First-principles data

Crystal, Case, Theory, Remark, Result
"C interstitial near the interface of SiO₂ on the (0001) and (000-1) faces of 4H-SiC, model 3", "5.0 Å into the amorphous SiO2 from interface 2, the C face, (000-1), of 4H-SiC against SiO2, bonded to 1 O + 1 Si at charge +2, bonded to 1 O + 2 Si at charge -2", TASK, one site in one model; includes a wider rearrangement of the stack; the same calculation in HSE06 missed its lab check, "effective electron correlation energy, U_eff, of the defect in charge state 0 3.73 eV"
N on O's site in amorphous Ga-Zn oxide (Ga:Zn = 1:1), "at an O site originally bonded to Ga at 1.85 Å, Ga at 1.89 Å, Zn at 1.97 Å", HSE06 (relaxed in HSE06), "a learned potential made the glass; not checked against measurements, and a related check on crystals missed; one site in one model; includes a lasting rearrangement of the glass", effective Hubbard correlation energy U of the defect 0.08 eV
a-Al₂O₃/a-SiO₂ interface with a nearby oxygen vacancy, "3.2 Å into the amorphous Al2O3 from interface 2, at a site bonded to 3 Al", TASK, one site in one model; not converged with the cell's size; an unsure charge correction; a lower structure may be missing; the same calculation in HSE06 missed its lab check, "effective electron correlation energy, U_eff, of the defect in charge state +1 -0.79 eV"
O monovacancy near the interface of ZnO(11-20) capped with amorphous Al₂O₃, "4.2 Å into the amorphous Al2O3 from interface 2, at a site bonded to 3 Al", TASK, one site in one model; not converged with the cell's size; a lower structure may be missing; the same calculation in HSE06 missed its lab check, "effective electron correlation energy, U_eff, of the defect in charge state +1 -2.38 eV"
interstitial O near the a-HfO₂/a-In₂O₃ interface, "2.4 Å into the amorphous HfO2 from interface 1, bonded to 1 Hf + 2 O at charge +2, bonded to 2 Hf + 2 In at charge -2", HSE06 hybrid DFT, one site in one model; the defect moves or rebonds away from this site; its depth differs with its charge; this method missed its lab check, "effective electron correlation energy, U_eff, of the defect in charge state +1 0.25 eV"
O-site N near the a-Al₂O₃/a-InGaZn₄O₇ interface, "2.3 Å into the amorphous Al2O3 from interface 1, at a site bonded to 4 Al", TASK, one site in one model; includes a wider rearrangement of the stack; not converged with the cell's size; its depth differs with its charge; the same calculation in HSE06 missed its lab check, "effective electron correlation energy, U_eff, of the defect in charge state +3 0.12 eV; effective electron correlation energy, U_eff, of the defect in charge state +2 -0.41 eV; effective electron correlation energy, U_eff, of the defect in charge state +1 0.08 eV"
As vacancy near the interface of In₀.₅Al₀.₅As strained in-plane to the In₀.₅Ga₀.₅As(001) lattice, "0.7 Å into the In0.5Ga0.5As from interface 1, at a site bonded to 1 Al + 1 Ga + 2 In", HSE06 hybrid DFT, one site in one model; the defect moves or rebonds away from this site; not converged with the cell's size; this method missed its lab check, "effective electron correlation energy, U_eff, of the defect in charge state -2 -0.11 eV"
O-site N near the a-Al₂O₃/a-InGaZnO₄ interface, "5.2 Å into the amorphous Al2O3 from interface 2, at a site bonded to 3 Al", TASK, one site in one model; includes a wider rearrangement of the stack; not converged with the cell's size; the same calculation in HSE06 missed its lab check, "effective electron correlation energy, U_eff, of the defect in charge state +1 -0.06 eV; effective electron correlation energy, U_eff, of the defect in charge state 0 0.65 eV"
arsenic vacancy near the Al₂O₃/In₀.₅Ga₀.₅As(110) interface, "5.0 Å into the In0.5Ga0.5As from interface 1, the upper (110) face of In0.5Ga0.5As against Al2O3, at a site bonded to 2 Ga + 2 In", TASK, one site in one model; includes a wider rearrangement of the stack; not converged with the cell's size; the same calculation in HSE06 missed its lab check, "effective electron correlation energy, U_eff, of the defect in charge state -1 1.12 eV; effective electron correlation energy, U_eff, of the defect in charge state -2 -0.21 eV"
"near-interface V_O at Si(001)/SiO₂, interface model 3", "4.2 Å into the amorphous SiO2 from interface 1, at a site bonded to 2 Si", HSE06 hybrid DFT, one site in one model; this method missed its lab check, "effective electron correlation energy, U_eff, of the defect in charge state +1 -2.15 eV"
interstitial O near the a-ZrO₂/a-Al₂O₃ interface, "2.7 Å into the amorphous Al2O3 from interface 1, bonded to 1 Al + 1 O at charge +2, bonded to 2 Al + 1 Zr at charge -2", r2SCAN meta-GGA, one site in one model; not converged with the cell's size; its depth differs with its charge; the same calculation in HSE06 missed its lab check, "effective electron correlation energy, U_eff, of the defect in charge state 0 0.15 eV; effective electron correlation energy, U_eff, of the defect in charge state -1 0.49 eV"